Within r2SCAN+U, magnesium cobalt manganese oxide (MgCo₂MnO₆) [R3, rhombohedral] is found to have a bulk elastic modulus of 204 GPa.